Calculated properties

We ran HSE06+D3 on Sn(PF6)2 (Fd-3m) and found that its theoretical band gap Eg is 6.47 eV.
When ScHfN2 (Pmmn) is calculated with r²SCAN, the plasma energy ħω_p (r2SCAN) is 6.45 eV, the 300 K resistivity of 8-nm-wide square nanowires calculated with the r²SCAN functional is 20.0 μΩ cm, the ρph(77 K) from Ziman's formula with r2SCAN is 0.90 μΩ cm, the electron transport lifetime τtr at 300 K (Drude model, r2SCAN) is 9.7 fs, the temperature coefficient of resistivity (TCR) due to electron-phonon scattering at 300 K, calculated with r2SCAN is 0.471 % per K and the resistivity anisotropy ρ_max/ρ_min (r2SCAN) is 1.19.
When WInCsO₄Br₂ (C2/m, #12) is calculated with HSE06, the theoretical smallest valence-to-conduction band separation at the same k-point is 4.45 eV, the theoretical fundamental gap including spin–orbit effects is 4.31 eV, the density is 4.80 g cm⁻³ and the energy above the lowest-energy combination of other phases is -1 meV atom⁻¹.
When the (103) surface of defect chalcopyrite Ga₂CdTe₄ (I4̄, #82) is calculated with r²SCAN+rVV10, the surface formation energy is 0.51 J/m².
When WO2 (P21/c) is measured, the linear thermal expansion coefficient is 2.6 10⁻⁶/K (293 K). When high-pressure orthorhombic WO₂ is calculated with r²SCAN+U, the r2SCAN+U full-QHA orientation-averaged linear expansion coefficient αL(300 K) is 3.9 ppm/K and the percentage of the positive CTE contribution offset by negative-Grüneisen modes at 300 K (r2SCAN+U) is 0.00 %.
We ran HSE06 on V₁₁Ti₂Ga₁₁O₄₈ (P1, #1) and found that its theoretical band gap Eg is 3.29 eV.
We ran TASK on GaAlSi2As2 (P3m1) and found that its TASK-calculated energy separation between the lowest direct gap and the fundamental gap is 0.53 eV.
We ran r²SCAN on Al₄ZnON₄ (Cmc2₁, #36) and found that its density is 3.83 g cm⁻³, its energy above the lowest-energy combination of other phases is 6 meV atom⁻¹ and its cohesion energy is 5.43 eV/atom.